Calculated properties

compound	system	method	remark	initial-state ΔBE(Ga 1s) vs. the Ga mean in the defect-free film [eV]	Ga 1s binding energy shift without final-state effects, relative to the same atom in the absence of the defect [eV]
low-density a-InGaZnO4 (ρ = 5.53 g/cm³)	Ga atom (bonded to 4 O; 3.95 Å from the defect) at interstitial H (charge +1; as a hydroxyl; nearest metals In at 2.6 Å, In at 2.7 Å, Zn at 2.8 Å, Zn at 3.0 Å and In at 3.1 Å)	r2SCAN	not checked against measurements; a learned potential made the glass; without the cell's charged background, about 0.2 eV higher per unit of positive charge; with the core hole its sign may differ	-0.43	-0.21